DFT results

At the GGA-PBEsol level, the band of the twist of BH2 bonded to two Si (mixed with the wag of H bonded to B and Si; one mode per cell) at the reacting site after the step B2H6(g) → BH3* + BH3(g) (at the two atoms of one dimer (bare Si and bare Si)) on Si(001)-(2×1) slab with the remaining surface sites passivated by hydrogen (in-plane cell area of 2.4 nm²) (remark: the product may have lower forms) shows a harmonic wavenumber of 894 cm-1.